DFT results

Compound; Symmetry; System; Theory; Remark; Result
an isolated pair of neutral B and S atoms; -; lowest electronic state found, spin-unrestricted; scalar-relativistic r2SCAN; -; "net number of unpaired spins (1.3 Å apart) 1; net number of unpaired spins (1.4 Å apart) 1"
B3 AlAs; -; gallium incorporated on the aluminum sublattice, neutral; PBEsol; -; on-site force constant of Ga (in any direction) 9.0 eV/Å²
Ru thermal ALD process CpRu(CO)2Et/N2H4 on Ru(0001); -; doses: 10 Pa for 2 s then 100 Pa for 10 s, with 5 s purges; a mean-field microkinetic model on rev-vdW-DF2 (worse than guessing on published processes); "this model missed its lab check; the model has no sink for the precursor's carbon, so any that stays limits growth; self-limited growth"; net Ru growth per cycle (400 °C) 3.0 atoms/nm²
Mo; Im-3m; [01-1]-oriented step edge, as found on vicinal surfaces inclined toward (111), on the (211) face, unreconstructed, one layer high, from the vicinal (433) surface with terraces 6.3 Å wide; r2SCAN+rVV10 on rescaled PBEsol geometries; such dipoles came out smaller than the few measured ones; step dipole moment per period (positive if it lowers the work function) 0.123 D
the gas-phase reaction TeH(OEt) → Te + EtOH; -; -; r2SCAN-D4//PBE0-D3(BJ); "not checked against measurements; the products need a change of spin"; activation enthalpy at 298 K (one step) 144.8 kJ/mol
SiCl3N(CH3)2 on Si-terminated TaSi2(10-12); -; -; detailed balance with unit sticking on optB88-vdW//rev-vdW-DF2; the same calculation in rev-vdW-DF2 missed its lab check on binding energies; "log10 of the desorption rate constant in s⁻¹ (200 °C) 9.4; log10 of the desorption rate constant in s⁻¹ (300 °C) 10.8; log10 of the desorption rate constant in s⁻¹ (400 °C) 11.8"
diamond cubic Si; Fd-3m; As on Si's site next to interstitial Si, charge +1; r2SCAN; "such values missed their lab check; one k-point can split like atoms by about 0.3 eV; the frozen core may make Si's shifts 10 to 20% too large"; initial-state Si 2p binding-energy shift from the perfect crystal (one atom 4.5 Å from the defect's centre) 0.30 eV
gaseous 1-dimethylamino-2-propanol (Hdmap); -; C atom (bonded to 3 H and C), isolated molecule; RPBE ΔSCF on r2SCAN+rVV10 geometries; -; "core-level C 1s binding energy (from the vacuum level, calibrated to one measured line) 290.42 eV; core-level C 1s binding-energy shift (relative to C bonded to 4 H in gaseous CH4) -0.42 eV"
otherwise clean Si0.5Ge0.5(001)-(2×1) strained to the Si lattice constant (−2.0%); -; reaction Cl* + H* → HCl(g) (recombinative desorption) at neighbouring atoms of two dimers in one row (Si-Cl and Ge-H), 2.36 nm² cell; r2SCAN+rVV10; "this method missed its lab check on barriers; one random arrangement of the alloy; the saddle may be that of another motion"; "activation barrier 1.88 eV; reverse barrier (from the adsorbed products) 0.10 eV; overall barrier (largest rise from any state to a later one, desorption included) 2.17 eV"
amorphous 1:4:1 indium-gallium-zinc oxide; -; O atom (bonded to 2 In and 1 Ga at 1.84 to 2.24 Å), defect-free, quenched sample 1; LAK on r2SCAN geometries; "such values missed their lab check; a learned potential made the glass"; quadrupole coupling C_Q of ¹⁷O 5.03 MHz
gas-phase dissociative electron attachment e⁻ + HfCp2F2 → HfCpF2⁻ + Cp; -; -; r2SCAN-D4//ωB97X-D3(BJ); not checked against measurements; thermochemical threshold energy at 0 K 3.41 eV
hydrogen interstitial in a-InGaZnO4; -; 168-atom sample no. 1, Fermi level at the conduction band minimum, against ½H2; DD-PBE0; "a learned potential made the glass; the activation energy is too high, to judge by measurements; the highest saddle's energy is only estimated"; lowest formation energy plus long-range migration barrier (charge +1) 0.79 eV
gas-phase dissociative ionization e⁻ + IrMeF2 → IrF2 + CH3⁺ + 2 e⁻; -; -; CCSD(T)//ωB97X-D3(BJ); not checked against measurements; thermochemical threshold energy at 0 K 12.35 eV
HF attack with Si–N bond breaking at the Si(NH2)2-NH site of a Si(NH2)2NH(SiH2NH)3 ring cluster representing silicon nitride in aqueous medium; -; 3 further explicit waters, etchant at 1 mol/L, associative path; r2SCAN-D4/SMD//B3LYP-D4; "this method missed its lab check; in ωB97M-V/SMD it lies below a neighboring minimum, so is no barrier from that side"; "Gibbs energy of the second transition state relative to the separated reactants (2 H transfers, 25 °C) -6.6 kJ/mol; Gibbs energy of the fourth transition state relative to the separated reactants (Si-N breaks, 25 °C) 1.8 kJ/mol"
gas-phase dissociative electron attachment e⁻ + Se(SiMe3)F → Se(SiMe3)⁻ + F; -; -; PBE0-D3(BJ)//ωB97X-D3(BJ); not checked against measurements; thermochemical threshold energy at 0 K 0.87 eV
interstitial H near the SiO2/Al0.25Ga0.75N interfaces on both polar faces; -; 4.8 Å into the Al0.25Ga0.75N from interface 2, the N face, (000-1), of Al0.25Ga0.75N against SiO2, bonded to 1 N at charge +1, bonded to 2 Al + 1 Ga at charge -1; HISS; "one site in one model; a metastable level in HSE06; the same calculation in HSE06 missed its lab check"; "transition level above valence band of Al0.25Ga0.75N (+1/0) 4.53 eV; transition level above valence band of Al0.25Ga0.75N (0/-1) 2.27 eV"